{"formula": "C2H2 + O → CHC + OH reaction with all species adsorbed on Ru(10-11)", "xc": "harmonic transition-state theory on RPBE//rev-vdW-DF2", "base-10 logarithm of the per-site forward rate constant in s⁻¹ at 200 °C and unit coverages": -0.3, "base-10 logarithm of the per-site forward rate constant in s⁻¹ at 300 °C and unit coverages": 2.1, "base-10 logarithm of the per-site forward rate constant in s⁻¹ at 400 °C and unit coverages": 3.7, "lg(k_rev/s⁻¹) at 300 °C, site-normalised, unit coverages": 5.1}
{"formula": "the reaction Al(N(CH3)2)3* + RhCl(CO)2* → Al(N(CH3)2)3Cl* + Rh(CO)2* on Al/Rh-terminated RhAl(110)", "xc": "harmonic transition-state theory on rev-vdW-DF2", "remark": "this method missed its lab check on barriers", "base-10 logarithm of the per-site forward rate constant in s⁻¹ at 200 °C and unit coverages": 1.2, "base-10 logarithm of the per-site forward rate constant in s⁻¹ at 300 °C and unit coverages": 3.2, "base-10 logarithm of the per-site forward rate constant in s⁻¹ at 400 °C and unit coverages": 4.7, "lg(k_rev/s⁻¹) at 300 °C, site-normalised, unit coverages": 0.5}
{"formula": "HCO(a) → CH(a) + O(a) on TiN(100)-N/Ti", "xc": "harmonic transition-state theory on RPBE//rev-vdW-DF2", "log10(kf/s⁻¹) at 200 °C": 5.3, "log10(kf/s⁻¹) at 300 °C": 6.6, "log10(kf/s⁻¹) at 400 °C": 7.5, "lg(k_rev/s⁻¹) at 300 °C, site-normalised, unit coverages": 4.0}
{"formula": "surface reaction SiFI* → SiI* + F* on the Ni-terminated δ-Ni2Si(100) surface (axes b < a < c)", "xc": "harmonic transition-state theory on optB88-vdW//rev-vdW-DF2", "remark": "the same calculation in rev-vdW-DF2 missed its lab check on barriers; an adsorbate has partly split", "log10(kf/s⁻¹) at 200 °C": -0.7, "log10(kf/s⁻¹) at 300 °C": 1.6, "log10(kf/s⁻¹) at 400 °C": 3.2}